Computed values

Ti3N in R-3c, rhombohedral, (10-10) facet, 4.4 Å thick; DFT (LDA); work function 3.30 eV
Ta4Mo in R-3m, rhombohedral, (0001) facet, 14.1 Å thick; r²SCAN+rVV10; work function 3.71 eV
Y3Rh2Au3 in P-62m; MACE-MPA-0 (machine-learned potential); lowest optical phonon at the zone centre (negative if imaginary) 63.50 cm⁻¹
SrAuSbSe3 in P21/m, La substituting for Sr, 1 in 4; DFT-PBEsol; density of states within about 0.4 eV of the Fermi level 0.216 states/eV per atom
PtOF2 in Pca2_1, orthorhombic; r²SCAN+D3(BJ); theoretical smallest direct gap 1.050 eV
Li2ZnGeO4 in Pmn2_1, orthorhombic, (110) facet, 8.2 Å thick; DFT-HSE06; theoretical smallest direct gap 4.823 eV
ZrReS4, bismuth substituting for rhenium (Bi_Re) in a sheet, 1 out of 6; DFT-r2SCAN; lattice constant a 6.985 Å; lattice constant b 12.14 Å; height between the outermost atoms 3.415 Å; mean distance from the doped site to its 7 nearest neighbours 2.848 Å; change in area per atom 4.668 %
Sn3PtS7Te in R3m, rhombohedral, chromium substituting for platinum (Cr_Pt), 1 out of 4; DD-r²SCANH (remark: doubtful: the k-mesh, or the interpolation on it, may be too coarse); theoretical widest gap near the Fermi level 0.576 eV
Lu2V2SeO7 in P1, triclinic, dopant pair: middle; DFT-r2SCAN (remark: doubtful); interaction energy of the pair (negative for attraction) -1.466 eV
Ti2TaNi2Al5 in P4/mbm, tetragonal; DFT-PBEsol; bulk modulus 147 GPa
Ti3Ga2N in P4132; PET-MAD-S 1.6 (machine-learned potential); volume 13.3 Å³/atom
Ti2TaNb8 in C2/m; DFT-r2SCAN; volume 17.8 Å³/atom
CeH2P2O6 in P-3m1, trigonal, nanosheet, 2-layer; MACE-MPA-0+D3(BJ) (machine-learned potential); cleavage energy 0.35 J/m2
PtPd3Se8 in C2/m, neutral Pt interstitial, 36-atom cell, from the pure elements; PET-MAD-S 1.6 (machine-learned potential) (remark: doubtful: it includes the strain energy of another functional's geometry); formation energy 0.21 eV
MnCoPtGa, film with its surfaces parallel to the (110) planes, thickness of about 8 Å, with substitution of the outermost Co by Ni; PBEsol+DMFT; largest lasting moment of a d shell in the paramagnet 3.943 μB; largest instantaneous moment of a d shell 4.033 μB
Mg2SnSiAs4 in I-4, tetragonal, (100) facet, 9.0 Å thick; DFT-PBEsol; ionization potential 4.82 eV